## monoclinic GeSiON2 in P21, #4
r2SCAN meta-GGA results
elastic constant (C46): 33.8 GPa

## cubic MoNaK2F6 in Fm-3m, #225
r2SCAN+U results
remark: has imaginary modes
most imaginary phonon frequency: -76 cm-1
highest phonon frequency: 564 cm-1
highest longitudinal phonon frequency at gamma: 563 cm-1

## monoclinic ordered ZnTe0.5Se0.5 in Cm, #8
r2SCAN meta-GGA results
powder d: 29.8 pm/V
largest d with pump and harmonic polarised alike: 43.0 pm/V
Miller ratio: 0.125 pm/V

## orthorhombic AgLaBaTeS2 in Cmcm, #63, valence-band holes
HSE06+SOC results
Seebeck coefficient at 300 K (doping 1e+18 per cm³): 531 μV/K
Seebeck coefficient at 300 K (doping 1e+19 per cm³): 334 μV/K
Seebeck coefficient at 300 K (doping 1e+20 per cm³): 143 μV/K
Seebeck coefficient at 300 K (doping 1e+21 per cm³): 23 μV/K